First-principles data

Crystal & Symmetry & Theory & G-modulus [GPa] & Young's modulus E [GPa] \\
\hline
Y6Bi5Te7 (yttrium bismuth telluride) & C222 & r²SCAN+rVV10 & 34 & 87 \\